Task: estimate the DFT (r2SCAN) result for LaY3Co (C2/m).
Answer: ρλ product along the least favorable axis 34.0 ×10⁻¹⁶ Ω m² and spin polarization of the current -10 %

Task: estimate the r2SCAN+rVV10 result for La4Sb2PS (P2/m).
Answer: ρλ product along the least favorable axis 33.0 ×10⁻¹⁶ Ω m²

Task: estimate the DFT (r2SCAN) result for orthorhombic HfNb$_{3}$B$_{4}$ (Pmm2).
Answer: ρλ product along the least favorable axis 28.2 ×10⁻¹⁶ Ω m²

Q: What does DFT (r2SCAN) give for orthorhombic Nb$_{3}$Co$_{5}$ (Cmmm)?
A: The ρλ product along the least favorable axis is 19.6 ×10⁻¹⁶ Ω m² and the spin polarization of the current is 25 %.

Q: What does r2SCAN+rVV10 give for rhombohedral In$_{8}$SnBi$_{6}$ (R-3)?
A: The ρλ product along the least favorable axis is 22.9 ×10⁻¹⁶ Ω m².

Q: What does DFT (r2SCAN) give for MgZr4Rh (P4/mmm)?
A: The ρλ product along the least favorable axis is 44.4 ×10⁻¹⁶ Ω m².

Q: What does DFT (r2SCAN) give for Hf3TaAl8 (R3m)?
A: The ρλ product along the least favorable axis is 18.9 ×10⁻¹⁶ Ω m².

Task: estimate the DFT (r2SCAN) result for triclinic Co$_{3}$Ge$_{2}$Si (P1).
Answer: ρλ product along the least favorable axis 102 ×10⁻¹⁶ Ω m²

Task: estimate the DFT (r2SCAN) result for Pd2Cu5Ag2 (C2/m).
Answer: ρλ product along the least favorable axis 12.9 ×10⁻¹⁶ Ω m²

Q: What does r2SCAN+rVV10 give for monoclinic Y$_{4}$GeBi$_{2}$Se (P2/m)?
A: The ρλ product along the least favorable axis is 81.5 ×10⁻¹⁶ Ω m².

Task: estimate the r2SCAN+rVV10 result for orthorhombic TaPtTe$_{5}$ (Cmcm).
Answer: ρλ product along the least favorable axis 295 ×10⁻¹⁶ Ω m²

Q: What does DFT (r2SCAN) give for monoclinic MoPdPt$_{4}$ (C2/m)?
A: The ρλ product along the least favorable axis is 11.1 ×10⁻¹⁶ Ω m².

Q: What does DFT (r2SCAN) give for SrMg7Ag5 (Imm2)?
A: The ρλ product along the least favorable axis is 14.8 ×10⁻¹⁶ Ω m².

Task: estimate the DFT (r2SCAN) result for BaPd2Zn2 (Fddd).
Answer: ρλ product along the least favorable axis 35.4 ×10⁻¹⁶ Ω m²

Q: What does DFT (r2SCAN) give for orthorhombic Sc$_{5}$Au$_{6}$Al (Immm)?
A: The ρλ product along the least favorable axis is 26.3 ×10⁻¹⁶ Ω m².

Q: What does DFT (r2SCAN) give for rhombohedral Ca$_{3}$Cu$_{8}$Ga (R3m)?
A: The ρλ product along the least favorable axis is 19.5 ×10⁻¹⁶ Ω m².

Task: estimate the DFT (r2SCAN) result for tetragonal Ti$_{5}$MoZn$_{2}$ (I4/mmm).
Answer: ρλ product along the least favorable axis 24.4 ×10⁻¹⁶ Ω m² and spin polarization of the current 22 %

Q: What does DFT (r2SCAN) give for orthorhombic NiCuAu$_{2}$ (Cmmm)?
A: The ρλ product along the least favorable axis is 23.0 ×10⁻¹⁶ Ω m².

Q: What does DFT (r2SCAN) give for orthorhombic LaPdSi$_{2}$ (Cmcm)?
A: The ρλ product along the least favorable axis is 26.1 ×10⁻¹⁶ Ω m².

Task: estimate the DFT (r2SCAN) result for orthorhombic ScGa (Cmmm).
Answer: ρλ product along the least favorable axis 23.4 ×10⁻¹⁶ Ω m²

Q: What does DFT (r2SCAN) give for orthorhombic Mg$_{2}$Pt$_{3}$Al$_{5}$ (Cmc2$_{1}$)?
A: The ρλ product along the least favorable axis is 28.8 ×10⁻¹⁶ Ω m².

Q: What does DFT (r2SCAN) give for V2Si (Pnma)?
A: The ρλ product along the least favorable axis is 63.6 ×10⁻¹⁶ Ω m².

Q: What does DFT (r2SCAN) give for monoclinic Y$_{2}$W$_{4}$Zn$_{3}$C$_{3}$ (C2/c)?
A: The ρλ product along the least favorable axis is 37.3 ×10⁻¹⁶ Ω m².

Task: estimate the DFT (r2SCAN) result for tetragonal MgZrGa (I4/mmm).
Answer: ρλ product along the least favorable axis 49.1 ×10⁻¹⁶ Ω m²